Computed values

[r2SCAN] BaSrCu2O3 (P-1): computed band gap = 2.05 eV
[HISS] Hf3Ti2W (Cmmm): computed band gap = 0.00 eV
[HSE06] NiCu2Sn4 (C2/m), (010)-oriented surface, 10.3 Å thick: computed band gap = 0.00 eV
[HSE06] TiMnO4 (P2/c) (remark: not the ground state): computed band gap = 2.60 eV
[HSE06] ScBiTe (P4/nmm): computed band gap = 0.00 eV
[HSE06] Sc5Ir4Ga (P4/mmm), (110) surface, 9.1 Å film: computed band gap = 0.00 eV
[HSE06] SrAu2Al2, (100) film, about 9 Å thick (on the ordered crystal's own axes), with Ge for the outermost Al: computed band gap = 0.00 eV
[AM05] P4N6O (Pnnm), (010)-oriented surface, 3.4 Å thick: computed band gap = 0.84 eV
[PBEsol0] Cu2ZnSiSe3Te (Cm): computed band gap = 1.98 eV
[HISS] Rh2NiAl3 (P4/mmm), (110) surface, 8.4 Å film: computed band gap = 0.00 eV
[HSE06] Ca4BiTe2I (I4/mmm): computed band gap = 1.74 eV
[HSE06] ThFe2Ge2 (I4/mmm), (101)-oriented surface, 3.8 Å thick: computed band gap = 0.00 eV
[PBEsol] Na4Cd4AsP3 (P-43m): computed band gap = 0.00 eV
[HSE06] ScPtIn2 (Cmcm), (001)-oriented surface, 3.8 Å thick: computed band gap = 0.00 eV
[PBEsol] Sc6AsS5 (C2/m): computed band gap = 0.00 eV
[r2SCAN+SOC] Tl2ZnF4 (I4/mmm), (100)-oriented surface, 8.2 Å thick: computed band gap = 4.19 eV
[HSE06] Zr6N5 (C2/m), (110)-oriented surface, 13.9 Å thick: computed band gap = 0.00 eV
[HSE06] VMn3Te8 (R-3m): computed band gap = 0.00 eV
[r2SCAN+D3(BJ)] BiSbSSeTe (C2/m): computed band gap = 0.00 eV
[OFR2] W4Mo2C3 (Cm): computed band gap = 0.00 eV
[HSE06] Al5P4Sb (Cm), (010)-oriented surface, 4.0 Å thick: computed band gap = 2.73 eV
[PBEsol] GaAl4As2Sb3 (Cm): computed band gap = 0.18 eV
[HSE06] AgCu5Zn4 (P4/mmm), (110)-oriented surface, 8.3 Å thick: computed band gap = 0.00 eV
[r2SCAN] V4GaGeC2 (P-6m2), (11-20)-oriented surface, 4.4 Å thick: computed band gap = 0.00 eV
[PBEsol+D3(BJ)] TeSe (P212121), (010)-oriented surface, 13.1 Å thick: computed band gap = 0.00 eV [measured: bulk Se0.5Te0.5 (alloy, P3121): optical gap 0.75 eV (approximate, nominal composition, optical absorption)]
[optPBE-vdW] Zr4GaSi, (101) film, about 8 Å thick (on the ordered crystal's own axes), with Sn for the outermost Ga: computed band gap = 0.00 eV
[optB88-vdW] YZrHCl (R3m), (11-20)-oriented surface, 3.5 Å thick: computed band gap = 0.00 eV
[HSE06] CsNaHgTe2 (I-4m2), (100)-oriented surface, 7.1 Å thick: computed band gap = 1.12 eV
[HSE03+SOC] Sc3Ir2Cu (P4/mmm): computed band gap = 0.00 eV
[HSE06] CaMg3 (P63/mmc), (10-11)-oriented surface, 11.8 Å thick: computed band gap = 0.00 eV
[HSE06] ScCuSe2 (P3m1), (11-20)-oriented surface, 15.5 Å thick: computed band gap = 1.82 eV
[HSE12s] ScZr2Au6 (C2/m), (100)-oriented surface, 4.3 Å thick: computed band gap = 0.00 eV